Within DFT (PBE), SrCaMg2O8 in P-1 (remark: doubtful: it includes the strain energy of another functional's geometry) is found to have an energy of mixing ΔE_mix (reference states: CaMgO4 and SrMgO4, both in space group P21/c) of 2.648 meV/atom.